Calculated properties

Compound  Space group  System  Theory  θD^el [K]  measured
SnIn  P6_3/mmc  -  PBEsol  124.9  -
wurtzite HgTe  P63mc  on the lattice of CdTe  PBEsol+D3(BJ)  130.4  unstrained HgTe (F-43m): Debye temperature 147.5 K (calorimetric, limit T to 0 K)
HgMg2SeTe2  I-4m2  -  PBEsol+D3  152.3  -
TlKI2  P-3m1  -  PBE  101.3  -
CdTe (cadmium telluride)  P6_3/mmc  -  MACE-MPA-0 (machine-learned potential)  127.0  CdTe (F-43m): Debye temperature 160 K (calorimetric, limit T to 0 K)
ordered Mg0.5Zn0.5Sn2O5  Amm2  -  PBE  438.5  -
Co  Fm-3m  -  PET-OMat-S (machine-learned potential)  491.5  Debye temperature 410 K (cubic)
delta′-niobium mononitride  P6_3/mmc  initial space group P63/mmc  PBEsol  750.5  NbN (phase not stated): Debye temperature 309 K
LiCdN  P21/c  -  SevenNet-l3i5+D3(BJ) (machine-learned potential)  277.3  -
ordered Sc0.25Ga0.5Al0.25N  P-42m  -  PBE  585.3  -
FeMn  Pm-3m  -  r²SCAN  356.1  -
Ga3PAs2  P3m1  -  PBEsol  361.6  -